First-principles data

With r2SCAN, we obtain for the (110) facet of cubic PtMo₃N (space group Pm3̄m, No. 221) a work function of 3.64 eV.
Calculations on the (112̄0) facet of hexagonal Zn₄Ag₃ (space group P6₃/m, No. 176) with r2SCAN yield a work function of 4.37 eV.
Calculations on the (110) facet of tetragonal NbZrN₂ (space group P4/nmm, No. 129) with r2SCAN yield a work function of 2.51 eV.
Calculations on the (331) facet of cubic AlIr₂Mg (space group Fm3̄m, No. 225) with r2SCAN yield a work function of 4.42 eV.
Calculations on the (111) surface of TaGa (space group Cmcm) with r2SCAN yield a work function of 4.76 eV.
With r2SCAN, we obtain for the (010) facet of orthorhombic GaTaHfB₃ (space group Cmcm, No. 63) a work function of 3.79 eV.
Calculations on the (010) facet of orthorhombic FeMn₅N₂ (space group Cmmm, No. 65) with r2SCAN yield a work function of 3.61 eV.
Calculations on the (001) facet of orthorhombic SnCdPtPd (space group Cmcm, No. 63) with PBEsol yield a work function of 4.53 eV.
With r2SCAN, we obtain for the (101̄2) facet of hexagonal SnTi₄C₃ (space group P6₃/mmc, No. 194) a work function of 3.54 eV.
With r2SCAN, we obtain for the (112̄0) facet of rhombohedral AlTc₇Nb₆ (space group R3̄, No. 148) a work function of 4.21 eV.
Calculations on the (310) facet of tetragonal VNb₄S₄ (space group I4/m, No. 87) with r2SCAN yield a work function of 3.87 eV.
Calculations on the (101̄7) facet of rhombohedral ZrMgSb₂ (space group R3̄m, No. 166) with r2SCAN+rVV10 yield a work function of 4.29 eV.
Calculations on the (010) facet of orthorhombic Pd₃Ta (space group Pmmn, No. 59) with r2SCAN yield a work function of 4.83 eV.
With r2SCAN, we obtain for the (112) surface of HfGaAlGe (space group I-4m2) a work function of 4.37 eV.
Calculations on the (100) facet of half-Heusler IrHfAs with r2SCAN yield a work function of 3.98 eV.
With r2SCAN, we obtain for the (100) surface of TaMo2Te4 (space group P-1) a work function of 4.83 eV.
With r2SCAN, we obtain for the (310) surface of Fe8Ga (space group C2/m) a work function of 3.93 eV.
Calculations on the (0001) facet of trigonal Cd₂Hf₂N (space group P3̄m1, No. 164) with LDA yield a work function of 4.65 eV.
With r2SCAN, we obtain for the (001) facet of tetragonal Mo₃Ge (space group P4/nmm, No. 129) a work function of 4.47 eV.
With r2SCAN, we obtain for the (021) facet of orthorhombic RhNi₂Ge₃ (space group Cmmm, No. 65) (no spin) a work function of 4.89 eV.
With r2SCAN, we obtain for the (101̄0) facet of trigonal ReNb₂ (space group P3̄m1, No. 164) a work function of 3.81 eV.
Calculations on the (100) facet of cubic Hf₂C (space group Fd3̄m, No. 227) with r2SCAN yield a work function of 3.68 eV.
Calculations on the (013̄) facet of triclinic Ti₁₆N₁₇ (space group P1̄, No. 2) with r2SCAN+rVV10 yield a work function of 2.99 eV.
With r2SCAN, we obtain for the (116) facet of tetragonal Be₂SmSi₂ (space group I4/mmm, No. 139) a work function of 3.91 eV.